Formula	Space group	Theory	Remark	Result
SrCaNF	R3m	r2SCAN	-	ab-plane hole mass 3.9 m_0
AgGaSn₂	P4/mmm	r2SCAN	metallic, and in good metals electrons carry most of the heat	bulk/shear modulus ratio 6.50; v_l 3.01 km s⁻¹; transverse acoustic velocity 1.08 km s⁻¹; mean sound velocity v_m 1.22 km s⁻¹; Θ_D 129 K; minimum lattice contribution to the thermal conductivity 0.36 W/m·K
CeCoPa2O8	P2/m	r2SCAN+U	-	formation enthalpy -3.45 eV/atom
BLa₂Ru₂Si₂	C2/m	r2SCAN	-	real part of the dielectric constant at a wavelength of 633 nm 9.5; ε″(633 nm) 14